Crystal; Space group; Case; Theory; Remark; Result
(100) α-W₂La₂O₉ surface; -; -; r²SCAN; -; "adsorption energy of H2O on a metal or metalloid ion -0.93 eV; adsorption energy of NH3 on a metal or metalloid ion -0.96 eV; adsorption energy of H2O on a metal or metalloid ion less that of NH3 0.03 eV"
MnTi2O6; P42/mnm; (110) surface, on: cation, u: Mn 0; r2SCAN+U with 0 eV on Mn; with the H2O split; adsorption energy of H2O on a metal or metalloid ion -1.74 eV
(100) orthorhombic AlCoO₃ surface; Pna2₁; -; r²SCAN; with the H2O split; adsorption energy of H2O on a metal or metalloid ion -3.40 eV
(110) monoclinic tungsten dioxide surface; P2₁/c; on: cation; r2SCAN+U; -; "adsorption energy of H2O on a metal or metalloid ion -1.57 eV; adsorption energy of NH3 on a metal or metalloid ion -1.87 eV; adsorption energy of H2O on a metal or metalloid ion less that of NH3 0.30 eV"
(110) monoclinic NiS₂O₇ surface; P2₁/c; on: cation; r2SCAN+U; -; "adsorption energy of H2O on a metal or metalloid ion -1.19 eV; adsorption energy of NH3 on a metal or metalloid ion -1.60 eV; adsorption energy of H2O on a metal or metalloid ion less that of NH3 0.41 eV"
MgZnSnO4; Imma; (110) surface; r²SCAN; -; "adsorption energy of H2O on a metal or metalloid ion -1.39 eV; adsorption energy of CO on a metal or metalloid ion -0.56 eV; adsorption energy of CO on a metal or metalloid ion less that of H2O 0.83 eV"
(110) orthorhombic gallium vanadate surface; C222₁; on: cation; r²SCAN; -; "adsorption energy of H2O on a metal or metalloid ion -1.24 eV; adsorption energy of NH3 on a metal or metalloid ion -1.77 eV; adsorption energy of H2O on a metal or metalloid ion less that of NH3 0.53 eV"
(201) monoclinic titanium dioxide surface; C2/m; on: cation; r2SCAN+U; -; "adsorption energy of H2O on a metal or metalloid ion -0.88 eV; adsorption energy of NH3 on a metal or metalloid ion -1.12 eV; adsorption energy of H2O on a metal or metalloid ion less that of NH3 0.24 eV"
(100) monoclinic gallium oxide surface; -; on: cation; r²SCAN; -; "adsorption energy of H2O on a metal or metalloid ion -0.65 eV; adsorption energy of NH3 on a metal or metalloid ion -0.82 eV; adsorption energy of H2O on a metal or metalloid ion less that of NH3 0.17 eV"
(101̄2) trigonal PtYSbO₆ surface; P3̄1c; on: cation; r²SCAN; -; "adsorption energy of H2O on a metal or metalloid ion -1.66 eV; adsorption energy of NH3 on a metal or metalloid ion -2.43 eV; adsorption energy of H2O on a metal or metalloid ion less that of NH3 0.78 eV"
(110) tetragonal iron(III) tantalate surface; I4₁md; on: cation; r2SCAN+U; -; "adsorption energy of H2O on a metal or metalloid ion -1.57 eV; adsorption energy of NH3 on a metal or metalloid ion -1.62 eV; adsorption energy of H2O on a metal or metalloid ion less that of NH3 0.05 eV"
Ti9O17; P-1; (10-4) surface; r2SCAN+U; -; "adsorption energy of H2O on a metal or metalloid ion -1.62 eV; adsorption energy of NH3 on a metal or metalloid ion -1.67 eV; adsorption energy of H2O on a metal or metalloid ion less that of NH3 0.05 eV"
HfTiO4; P21212; (012) surface; r²SCAN; with the H2O split; "adsorption energy of H2O on a metal or metalloid ion -1.53 eV; adsorption energy of CO on a metal or metalloid ion less that of H2O 0.91 eV"
(110) monoclinic MoPdO₄ surface; C2/c; on: cation; r2SCAN+U; -; "adsorption energy of H2O on a metal or metalloid ion -0.32 eV; adsorption energy of NH3 on a metal or metalloid ion -0.87 eV; adsorption energy of H2O on a metal or metalloid ion less that of NH3 0.55 eV"
(110) monoclinic WPdO₄ surface; C2/c; on: cation; r2SCAN+U; -; "adsorption energy of H2O on a metal or metalloid ion -0.96 eV; adsorption energy of NH3 on a metal or metalloid ion -0.85 eV"
(101̄1) hexagonal TiPt₂Ba₃O₉ surface; P6₃/mmc; on: cation; r²SCAN; with the H2O split; adsorption energy of H2O on a metal or metalloid ion -2.24 eV
NiPtO3; P-1; (01-2) surface, on: cation; r2SCAN+U; with the H2O split; adsorption energy of H2O on a metal or metalloid ion -2.34 eV
GaCr(BO3)2; R-3; (10-14) surface, on: cation; r²SCAN; -; "adsorption energy of H2O on a metal or metalloid ion -1.52 eV; adsorption energy of NH3 on a metal or metalloid ion -1.79 eV; adsorption energy of H2O on a metal or metalloid ion less that of NH3 0.27 eV"
(100) orthorhombic WTiO₅ surface; Pnma; on: cation; r2SCAN+U; -; "adsorption energy of H2O on a metal or metalloid ion -0.95 eV; adsorption energy of NH3 on a metal or metalloid ion -1.32 eV; adsorption energy of H2O on a metal or metalloid ion less that of NH3 0.38 eV"
(0001) ilmenite cobalt titanate surface; -; on: cation; r2SCAN+U; -; "adsorption energy of H2O on a metal or metalloid ion -0.94 eV; adsorption energy of NH3 on a metal or metalloid ion -1.15 eV; adsorption energy of H2O on a metal or metalloid ion less that of NH3 0.21 eV"
CoTi3TaO10; C2/m; (001) surface, on: cation; r²SCAN; -; "adsorption energy of H2O on a metal or metalloid ion -1.27 eV; adsorption energy of NH3 on a metal or metalloid ion -1.90 eV; adsorption energy of H2O on a metal or metalloid ion less that of NH3 0.63 eV"
(031) monoclinic MoRhYO₆ surface; P2₁/c; -; r²SCAN; with the H2O split; "adsorption energy of H2O on a metal or metalloid ion -1.58 eV; adsorption energy of H2O on a metal or metalloid ion less that of NH3 0.58 eV"
(112) monoclinic V₂IrAlO₈ surface; C2/m; on: cation; r2SCAN+U; -; "adsorption energy of H2O on a metal or metalloid ion -1.46 eV; adsorption energy of NH3 on a metal or metalloid ion -2.41 eV; adsorption energy of H2O on a metal or metalloid ion less that of NH3 0.95 eV"
MnO2; Fd-3m; (100) surface, on: cation; r2SCAN+U; with the H2O split; "adsorption energy of H2O on a metal or metalloid ion -1.68 eV; adsorption energy of H2O on a metal or metalloid ion less that of NH3 -0.39 eV"
(100) orthorhombic tungsten trioxide surface; P2₁2₁2₁; on: cation; r2SCAN+U; -; "adsorption energy of H2O on a metal or metalloid ion -1.26 eV; adsorption energy of NH3 on a metal or metalloid ion -1.66 eV; adsorption energy of H2O on a metal or metalloid ion less that of NH3 0.40 eV"
(001) monoclinic VNi₄Mg₁₃O₁₈ surface; C2; -; r2SCAN+U; -; "adsorption energy of H2O on a metal or metalloid ion -0.67 eV; adsorption energy of CO on a metal or metalloid ion -1.26 eV; adsorption energy of CO on a metal or metalloid ion less that of H2O -0.59 eV"
calcite-type GaBO3; R-3c; (10-14) surface, on: cation; r²SCAN; -; "adsorption energy of H2O on a metal or metalloid ion -1.25 eV; adsorption energy of NH3 on a metal or metalloid ion -1.51 eV; adsorption energy of H2O on a metal or metalloid ion less that of NH3 0.27 eV"
(112) tetragonal aluminum vanadate surface; I4̄; on: cation; r2SCAN+U; -; "adsorption energy of H2O on a metal or metalloid ion -1.88 eV; adsorption energy of NH3 on a metal or metalloid ion -2.10 eV; adsorption energy of H2O on a metal or metalloid ion less that of NH3 0.23 eV"
(001) monoclinic Fe₇ZnSi₄O₁₆ surface; Cm; -; r2SCAN+U; -; "adsorption energy of H2O on a metal or metalloid ion -1.04 eV; adsorption energy of NH3 on a metal or metalloid ion -1.26 eV; adsorption energy of H2O on a metal or metalloid ion less that of NH3 0.22 eV"
(101̄4) rhombohedral NdSb₅O₁₂ surface; R3̄m; -; r²SCAN; with the H2O split; adsorption energy of H2O on a metal or metalloid ion -2.64 eV
(101̄4) rhombohedral Mo₁₂CrFe₇O₄₈ surface; R3; on: cation; r2SCAN+U; -; "adsorption energy of H2O on a metal or metalloid ion -1.22 eV; adsorption energy of NH3 on a metal or metalloid ion -1.72 eV; adsorption energy of H2O on a metal or metalloid ion less that of NH3 0.50 eV"
(101̄4) rhombohedral MnHfB₂O₆ surface; R3̄; on: cation; r2SCAN+U; with the H2O split; "adsorption energy of H2O on a metal or metalloid ion -1.65 eV; adsorption energy of H2O on a metal or metalloid ion less that of NH3 -0.01 eV"